{"formula": "rhombohedral CmTlPo2", "sg": "R-3m", "xc": "r²SCAN+rVV10 shifted to the HSE06 gap", "ordinary refractive index at 589 nm": 4.18, "real part of the refractive index for E ∥ c at 589 nm": 4.12}
{"formula": "rhombohedral I1 P1 Sr2", "sg": "R-3m", "xc": "r²SCAN+rVV10", "theoretical VBM–CBM gap [eV]": 1.83}